Simulation summary

Task: estimate the PBEsol result for Ag2FeGeSe4 (space group Pmn21).
Answer: computed highest occupied to lowest unoccupied eigenvalue gap 0.000 eV

Q: What does PBEsol give for a neutral zirconium vacancy defect (v_Zr) in K2ZrF6 (potassium hexafluorozirconate) (space group C2/c) (supercell size: 54 atoms)?
A: The computed highest occupied to lowest unoccupied eigenvalue gap is 1.720 eV.